{"formula": "NbNiCu", "sg": "Imm2", "xc": "r2SCAN meta-GGA", "magnitude of C_Q(Ni) [MHz]": 10.3, "highest NQR transition frequency for Ni [MHz]": 5.85, "electric field gradient (EFG) V_zz at copper nuclei [×10²¹ V/m²]": 1.91, "electric field gradient asymmetry η at the copper nucleus": 0.31, "magnitude of C_Q(Cu) [MHz]": 10.1, "highest NQR transition frequency for Cu [MHz]": 5.15}
{"formula": "LaPd2BiAs", "sg": "P4/nmm", "xc": "r2SCAN meta-GGA", "magnitude of C_Q(Bi) [MHz]": 93.0, "highest NQR transition frequency for Bi [MHz]": 15.5, "electric field gradient (EFG) V_zz at arsenic nuclei [×10²¹ V/m²]": -8.71, "electric field gradient asymmetry η at the arsenic nucleus": 0.00, "magnitude of C_Q(As) [MHz]": 65.5, "highest NQR transition frequency for As [MHz]": 32.8}
{"formula": "BaTaSbO6", "sg": "P-31c", "xc": "r2SCAN meta-GGA", "magnitude of C_Q(Ta) [MHz]": 515, "highest NQR transition frequency for Ta [MHz]": 110, "electric field gradient (EFG) V_zz at antimony nuclei [×10²¹ V/m²]": 0.113, "electric field gradient asymmetry η at the antimony nucleus": 0.00, "magnitude of C_Q(Sb) [MHz]": 1.48, "highest NQR transition frequency for Sb [MHz]": 0.444}
{"formula": "NaLiB4O7", "sg": "Fdd2", "xc": "r2SCAN meta-GGA", "magnitude of C_Q(Li) [MHz]": 0.053, "highest NQR transition frequency for Li [MHz]": 0.029}
{"formula": "Pd2RuTe6", "sg": "Pnnm", "xc": "r2SCAN+rVV10", "magnitude of C_Q(Ru) [MHz]": 44.4, "highest NQR transition frequency for Ru [MHz]": 13.3}
{"formula": "Zr2NbCu", "sg": "P4/mmm", "xc": "r2SCAN meta-GGA", "magnitude of C_Q(Nb) [MHz]": 57.5, "highest NQR transition frequency for Nb [MHz]": 9.59, "electric field gradient (EFG) V_zz at copper nuclei [×10²¹ V/m²]": -2.33, "electric field gradient asymmetry η at the copper nucleus": 0.00, "magnitude of C_Q(Cu) [MHz]": 12.4, "highest NQR transition frequency for Cu [MHz]": 6.20}
{"formula": "RbH3Cl4", "sg": "R-3c", "xc": "r2SCAN meta-GGA", "magnitude of C_Q(H) [MHz]": 0.110, "highest NQR transition frequency for H [MHz]": 0.083}
{"formula": "Sc2ZrPt9", "sg": "P4/mmm", "xc": "r2SCAN meta-GGA", "magnitude of C_Q(Zr) [MHz]": 1.50, "highest NQR transition frequency for Zr [MHz]": 0.449}
{"formula": "C8H7BrO", "sg": "Cc", "xc": "r2SCAN+rVV10", "magnitude of C_Q(Br) [MHz]": 557, "highest NQR transition frequency for Br [MHz]": 279}
{"formula": "IrPdAl2", "sg": "P4/mmm", "xc": "r2SCAN meta-GGA", "magnitude of C_Q(Al) [MHz]": 0.958, "highest NQR transition frequency for Al [MHz]": 0.288}
{"formula": "Zr3RuIr2Ga3", "sg": "P-62m", "xc": "r2SCAN meta-GGA", "magnitude of C_Q(Ru) [MHz]": 177, "highest NQR transition frequency for Ru [MHz]": 53.1, "electric field gradient (EFG) V_zz at gallium nuclei [×10²¹ V/m²]": 4.84, "electric field gradient asymmetry η at the gallium nucleus": 0.34, "magnitude of C_Q(Ga) [MHz]": 20.0, "highest NQR transition frequency for Ga [MHz]": 10.2}
{"formula": "C12H12Br4CuN2", "sg": "P-1", "xc": "r2SCAN+rVV10", "magnitude of C_Q(Cu) [MHz]": 21.2, "highest NQR transition frequency for Cu [MHz]": 10.6}
{"formula": "MnTiV4O12", "sg": "C2", "xc": "r2SCAN+U", "magnitude of C_Q(Ti) [MHz]": 13.6, "highest NQR transition frequency for Ti [MHz]": 2.86}
{"formula": "BiMgO3", "sg": "Pnma", "xc": "r2SCAN meta-GGA", "magnitude of C_Q(Mg) [MHz]": 4.41, "highest NQR transition frequency for Mg [MHz]": 1.21}
{"formula": "CsRbSnTe3", "sg": "P-1", "xc": "r2SCAN+rVV10", "magnitude of C_Q(Rb) [MHz]": 4.65, "highest NQR transition frequency for Rb [MHz]": 2.47, "electric field gradient (EFG) V_zz at tin nuclei [×10²¹ V/m²]": 10.7, "electric field gradient asymmetry η at the tin nucleus": 0.93}
{"formula": "Fr2Pb2O3", "sg": "I2_13", "xc": "r2SCAN+rVV10", "magnitude of C_Q(O) [MHz]": 6.23, "highest NQR transition frequency for O [MHz]": 1.87}
{"formula": "Sr2RhPdBi2", "sg": "Ibam", "xc": "r2SCAN+rVV10", "magnitude of C_Q(Bi) [MHz]": 36.0, "highest NQR transition frequency for Bi [MHz]": 5.75}
{"formula": "Zr2BeAs", "sg": "P2_1/m", "xc": "r2SCAN meta-GGA", "magnitude of C_Q(As) [MHz]": 18.6, "highest NQR transition frequency for As [MHz]": 9.35}
{"formula": "TaMnIrPt", "sg": "Pmmm", "xc": "r2SCAN meta-GGA", "magnitude of C_Q(Mn) [MHz]": 12.3, "highest NQR transition frequency for Mn [MHz]": 3.26}
{"formula": "CaZn2P2", "sg": "P-3m1", "xc": "r2SCAN meta-GGA", "magnitude of C_Q(Zn) [MHz]": 4.77, "highest NQR transition frequency for Zn [MHz]": 1.43, "electric field gradient (EFG) V_zz at phosphorus nuclei [×10²¹ V/m²]": -0.74, "electric field gradient asymmetry η at the phosphorus nucleus": 0.00}
{"formula": "LiGaHfCl6", "sg": "P-31c", "xc": "r2SCAN+rVV10", "magnitude of C_Q(Ga) [MHz]": 1.48, "highest NQR transition frequency for Ga [MHz]": 0.742, "electric field gradient (EFG) V_zz at hafnium nuclei [×10²¹ V/m²]": -0.45, "electric field gradient asymmetry η at the hafnium nucleus": 0.00, "magnitude of C_Q(Hf) [MHz]": 36.4, "highest NQR transition frequency for Hf [MHz]": 7.79}
{"formula": "K2LiBP2O8", "sg": "P2_1/c", "xc": "r2SCAN meta-GGA", "magnitude of C_Q(B) [MHz]": 0.153, "highest NQR transition frequency for B [MHz]": 0.085}
{"formula": "Rb2CaThSe4", "sg": "P2/m", "xc": "r2SCAN+rVV10", "magnitude of C_Q(Th) [MHz]": 1185, "highest NQR transition frequency for Th [MHz]": 315}
{"formula": "TiVCo2", "sg": "P4/mmm", "xc": "r2SCAN meta-GGA", "magnitude of C_Q(V) [MHz]": 0.328, "highest NQR transition frequency for V [MHz]": 0.070, "electric field gradient (EFG) V_zz at cobalt nuclei [×10²¹ V/m²]": -0.32, "electric field gradient asymmetry η at the cobalt nucleus": 0.00, "magnitude of C_Q(Co) [MHz]": 3.23, "highest NQR transition frequency for Co [MHz]": 0.692}
{"formula": "BaRh3GeB", "sg": "Cmcm", "xc": "r2SCAN meta-GGA", "magnitude of C_Q(Ge) [MHz]": 49.0, "highest NQR transition frequency for Ge [MHz]": 8.16, "electric field gradient (EFG) V_zz at boron nuclei [×10²¹ V/m²]": 0.34, "electric field gradient asymmetry η at the boron nucleus": 0.00, "magnitude of C_Q(B) [MHz]": 0.330, "highest NQR transition frequency for B [MHz]": 0.165}
{"formula": "Zr12Co6In", "sg": "Im-3", "xc": "r2SCAN meta-GGA", "magnitude of C_Q(Co) [MHz]": 67.3, "highest NQR transition frequency for Co [MHz]": 13.1, "electric field gradient (EFG) V_zz at indium nuclei [×10²¹ V/m²]": 0.00}
{"formula": "MgCuAg", "sg": "P4/nmm", "xc": "r2SCAN meta-GGA", "magnitude of C_Q(Cu) [MHz]": 9.81, "highest NQR transition frequency for Cu [MHz]": 4.91, "electric field gradient (EFG) V_zz at silver nuclei [×10²¹ V/m²]": -0.48, "electric field gradient asymmetry η at the silver nucleus": 0.00}
{"formula": "CuGaAl4Se8", "sg": "P-42m", "xc": "r2SCAN meta-GGA", "magnitude of C_Q(Ga) [MHz]": 2.48, "highest NQR transition frequency for Ga [MHz]": 1.24, "electric field gradient (EFG) V_zz at aluminum nuclei [×10²¹ V/m²]": -1.82, "electric field gradient asymmetry η at the aluminum nucleus": 0.46, "magnitude of C_Q(Al) [MHz]": 6.44, "highest NQR transition frequency for Al [MHz]": 1.86}
{"formula": "LiMgIrO4", "sg": "Imma", "xc": "r2SCAN meta-GGA", "magnitude of C_Q(Mg) [MHz]": 2.82, "highest NQR transition frequency for Mg [MHz]": 0.764}
{"formula": "LaAu5Ge2", "sg": "Immm", "xc": "r2SCAN meta-GGA", "magnitude of C_Q(Ge) [MHz]": 24.7, "highest NQR transition frequency for Ge [MHz]": 3.93}
{"formula": "Cs3(NH3)4H3", "sg": "I-43d", "xc": "r2SCAN meta-GGA", "magnitude of C_Q(N) [MHz]": 3.43, "highest NQR transition frequency for N [MHz]": 2.57}
{"formula": "Y8RuIn2", "sg": "C2/m", "xc": "r2SCAN meta-GGA", "magnitude of C_Q(In) [MHz]": 92.2, "highest NQR transition frequency for In [MHz]": 14.9}